Calculated properties

When orthorhombic CsTiOSe (Pmm2) is calculated with MACE-MPA-0 (machine-learned potential) (remark: doubtful: it relaxed to a cell whose proportions differ from the given one's by over 8%; without LO-TO splitting), the highest optical phonon frequency at Γ is 347 cm-1.

We ran GGA-PBE on orthorhombic MoAg (Cmmm) and found that its DOS near E<sub>F</sub> (about ±0.2 eV) is 0.732 states/eV per atom.

We ran PBE+D2 on an atomically thin sheet of indium monosulfide (uniaxially strained in-plane by +1.6%, normal to a shortest lattice vector) and found that its theoretical E<sub>g</sub> (direct) is 1.685 eV.

When trigonal Cd<sub>2</sub>SbCl (P3m1) is calculated with GGA-PBE, the V/N is 34.3 Å3/atom.